Simulation summary

Ge5Si2C [P3m1, no. 156] | TASK | density of states within about 0.2 eV of the Fermi level 0.053 states/eV per atom
LaGaSi [Pmmm, no. 47] | HSE06 | density of states within about 0.2 eV of the Fermi level 0.198 states/eV per atom